According to hybrid DFT (HSE06), W3Cu (space group Immm) (remark: doubtful: it includes the strain energy of another functional's geometry) has a formation energy of 0.43 eV per atom.
According to DFT (r2SCAN), Sc4Al3InO12 (space group P-1) has a formation energy of -3.33 eV per atom.
At the DFT (r2SCAN) level, Pt2CuGa (space group I4/mmm) shows a formation energy of -0.52 eV per atom.
At the PBEsol+D3(BJ) level, Sn2TeS3 (space group R-3m) shows a formation energy of -0.45 eV per atom.
According to PET-OMat-S (machine-learned potential), NbTiZnIn (space group P4mm) has a formation energy of -0.10 eV per atom.
At the r²SCAN+rVV10+SOC level, HfSn2 (space group I4/mmm) shows a formation energy of -0.19 eV per atom.
According to DFT (LDA), CsRb2AgF4 (space group Imm2) has a formation energy of -2.34 eV per atom.
At the DFT (r2SCAN) level, Zn6S5Se (space group C2/m) shows a formation energy of -0.65 eV per atom.
According to DFT (LDA), CaMgS2O8 (space group R-3) (remark: doubtful: it includes the strain energy of another functional's geometry) has a formation energy of -2.43 eV per atom.
According to DFT (PBEsol), NiCuGa (space group Amm2) has a formation energy of -0.16 eV per atom.
According to DFT (PBEsol), Ni2Si (space group Fm-3m) has a formation energy of -0.43 eV per atom. Measurements on Ni2Si (Pnma) find a formation enthalpy of -144 kJ/mol (298 K).
At the MACE-MPA-0 (machine-learned potential) level, Pb2ZnSn3Se6 (space group C2/m) shows a formation energy of -0.46 eV per atom.
According to DFT (LDA), In2PbBr6 (space group R3) has a formation energy of -1.04 eV per atom.
According to BLYP, BaSr2CdTe4 (space group Cmmm) has a formation energy of -1.44 eV per atom.
At the DFT (PBEsol) level, CaPd2PGe (space group I4mm) shows a formation energy of -0.84 eV per atom.
According to DFT (PBEsol), MgTiAuZn (space group F-43m) has a formation energy of -0.34 eV per atom.